DFT results

1. C2H7N3O2 (space group P-1): rVV10 calculated smallest direct gap 3.499 eV
2. ordered AlTa0.5Nb0.5O4 (space group Cm), -2% biaxial strain in the (100) plane: SevenNet-0+D3(BJ) (machine-learned potential) energy relative to the unstrained cell 9.434 meV/atom, mean in-plane stress, positive in tension -6.367 GPa
3. Hf2TiW3C2 (space group P3m1), +2.25% biaxial strain in the (0001) plane: PBEsol+DMFT largest lasting moment of a d shell in the paramagnet 0.148 μB, largest instantaneous moment of a d shell 1.564 μB, mass enhancement of the quasiparticles 1.029
4. Mg2ZnBN3 (space group P63/mmc): hybrid DFT (HSE06) calculated band gap 2.09 eV
5. Rh5Pt (space group P4/mmm): PBEsol+DMFT largest lasting moment of a d shell in the paramagnet 0.147 μB, largest instantaneous moment of a d shell 1.327 μB, mass enhancement of the quasiparticles 1.198
6. Na2MnF6 (space group P-31m): vdW-DF-C09 largest spin moment on one atom 2.646 μB
7. CO (space group Pnma), at 1 GPa: mBJ mean electron effective mass 1.60 m_e
8. ScAg2O4 (space group I41/a), +1.5% uniaxial strain along [001]: DFT (r2SCAN) volume 11.6 Å³/atom
9. C8H18N2Se4 (space group C2/m), on the lattice of C8H18N2S4: rVV10 calculated smallest direct gap 1.307 eV
10. Ca2Cu3AlPb4 (space group P-4m2): PET-OMat-S (machine-learned potential) volume 24.2 Å³/atom
11. MnCu4ZnAlGa (space group P4/mmm), on the lattice of MnCu4ZnInGa: PBEsol+DMFT calculated band gap 0.00 eV
12. thortveitite-type scandium pyrogermanate: vdW-DF calculated band gap 3.75 eV
13. PtNi4 (space group I4/mmm): r2SCAN+rVV10 net magnetic moment 0.67 μB/atom
14. Co2PtNi2Al3 (space group Pmm2): DFT (LDA) density of states within about 0.2 eV of the Fermi level 0.601 states/eV per atom
15. ZrTa6C7 (space group C2/m): DFT (r2SCAN) calculated band gap 0.00 eV
16. Li2CdSTe (space group P3m1), +1.5% biaxial strain in the (0001) plane: PET-OMat-S (machine-learned potential) energy relative to the unstrained cell 2.102 meV/atom, mean in-plane stress, positive in tension 0.966 GPa
17. KTO (KTaO3) (space group Pm-3m): DFT (LDA) mean electron effective mass 0.37 m_e; vs experimental value: electron mass 0.8 m_e (perovskite, density-of-states, Seebeck coefficient)
18. BaRuGeO6 (space group P312): DFT (PBEsol) volume 14.3 Å³/atom
19. Cr7Sn (space group Pm-3): DFT (r2SCAN) (remark: doubtful: two programs disagree under PBEsol) extinction coefficient at 589 nm 4.364
20. Ti2V2C3 (space group R3m), at 6 GPa: DFT (PBEsol) density of states within about 0.2 eV of the Fermi level 0.472 states/eV per atom
21. Ta6GeSb (space group Pm-3): MACE-MPA-0 (machine-learned potential) formation energy -0.14 eV/atom
22. LuGeSi (space group Cmcm), on the lattice of YGeSi: DFT (PBEsol) bulk modulus 64 GPa
23. MnMoAs2 (space group Pmn21), spins 90° spiral: DFT (LDA) net magnetic moment 0.00 μB/atom
24. Ni2GeO4 (space group Fd-3m), +1.5% uniaxial strain along [110]: hybrid DFT (HSE06) density 6.021 g/cm³, mean distance to the nearest neighbour 1.857 Å, shortest distance from Ge to its first shell of neighbours 1.776 Å, longest distance from Ge to its first shell of neighbours 1.779 Å, mean transverse strain -0.449 %